DFT results

Calculations on the (110) chalcopyrite CuBSe2 surface (9.3 Å thick film) with WC yield an electron affinity of 3.8 eV.
With rev-vdW-DF2, we obtain for a 2D sheet of Hf3 S8 Te2 Zr2 an electron affinity of 5.2 eV.
With optPBE-vdW, we obtain for the (11-20) As1 Au1 Sr1 surface (space group P-6m2) (4.4 Å thick film) an electron affinity of 3.3 eV.
Calculations on the (100) Cd1 Hg4 S2 Se3 surface (space group Imm2) (4.3 Å thick film) with BEEF-vdW yield an electron affinity of 4.6 eV.
Calculations on the (101) Pb1 Se2 Sn1 surface (space group P4/nmm) (8.0 Å thick film) with mBEEF yield an electron affinity of 3.6 eV.
Calculations on the (110) rutile titanium dioxide surface (13.0 Å thick film) with DFT-LDA yield an electron affinity of 5.7 eV. In the lab, TiO2 (rutile, P42/mnm) shows an electron affinity of 3.9 eV (approximate).
Calculations on the (010) surface of Cd3ZnSe3Te (space group Cm) (10.7 Å film) with DFT-LDA yield an electron affinity of 4.4 eV.
With DFT (r2SCAN), we obtain for the (110) O8 Sn3 Sr2 surface (space group C2/m) (5.6 Å thick film) an electron affinity of 3.0 eV.
With rMS-RPBEl, we obtain for a (010)-oriented film of PbS2 (lead(IV) sulfide) (thickness of about 10 Å, with substitution of the outermost Pb by Ge) an electron affinity of 4.4 eV.
Calculations on the (11-20) La1 Mn1 O6 Sb1 surface (space group P312) (10.2 Å thick film) with hybrid DFT (HSE06) yield an electron affinity of 4.4 eV.
Calculations on the (010) surface of Mg2ZnTe3 (space group Cc) (20.1 Å film) with DFT (r2SCAN) yield an electron affinity of 3.3 eV.
With HISS, we obtain for the (001) Bi2 F8 Fe1 surface (space group C2/m) (8.8 Å thick film) an electron affinity of 1.5 eV.
With HSEsol, we obtain for the (001) surface of AgBS2 (space group C2/c) (6.9 Å film) an electron affinity of 3.7 eV.
With HSEsol, we obtain for a 2D sheet of GeP (germanium phosphide) an electron affinity of 4.2 eV.
Calculations on the (100) Co2 Nb1 Sb2 Sc1 surface (space group Pmn21) (10.5 Å thick film) with r²SCAN+rVV10 yield an electron affinity of 4.0 eV.
Calculations on the (11-20) Ba1 P2 Zr1 surface (space group R-3m) (3.9 Å thick film) with r²SCAN+SOC yield an electron affinity of 2.6 eV.